First-principles data

[r2SCAN, initial state alone] BiAlB2O6 (No. 148), element: O: mean O 1s core-electron binding energy (CEBE) neglecting final-state effects = 526.97 eV, span of 1s core-level energies over all oxygen sites without final-state effects = 0.00 eV
[r2SCAN, initial state alone] Ho3CrO6 (R-3), element: O: mean O 1s core-electron binding energy (CEBE) neglecting final-state effects = 527.50 eV, span of 1s core-level energies over all oxygen sites without final-state effects = 0.08 eV
[r2SCAN, initial state alone] Cs2CO3 (P21/c), element: O: mean O 1s core-electron binding energy (CEBE) neglecting final-state effects = 527.04 eV, span of 1s core-level energies over all oxygen sites without final-state effects = 0.02 eV